Calculated properties

[DFT (PBE)] Ca₂SSe (space group P6̄m2, no. 187) (remark: without LO-TO splitting): highest Γ-point phonon frequency = 220 cm-1
[PET-OMat-S (machine-learned potential)] La₂IrCuSb₄ (space group P4̄m2, no. 115) (remark: without LO-TO splitting): highest Γ-point phonon frequency = 178 cm-1
[revPBE] WSe₂, sheet (remark: without LO-TO splitting): highest Γ-point phonon frequency = 297 cm-1
[PET-OMAD-S (machine-learned potential)] anti-CdI2-type Ti₂O (space group P3̄m1, no. 164), -4.5% isotropic strain within the (0001) plane (remark: without LO-TO splitting): highest Γ-point phonon frequency = 546 cm-1
[PET-MAD-S 1.6 (machine-learned potential)] Ga2In3AlN6 (space group Amm2) (remark: without LO-TO splitting): highest Γ-point phonon frequency = 635 cm-1
[DFT (PBE)] Pd₂GeSi (space group P4/mmm, no. 123) (remark: without LO-TO splitting): highest Γ-point phonon frequency = 174 cm-1
[r2SCAN meta-GGA] CuAg (space group Pm-3m) (remark: without LO-TO splitting): highest Γ-point phonon frequency = 190 cm-1
[PET-OMAD-S (machine-learned potential)] TaNbC₂ (space group P6̄m2, no. 187) (remark: without LO-TO splitting): highest Γ-point phonon frequency = 737 cm-1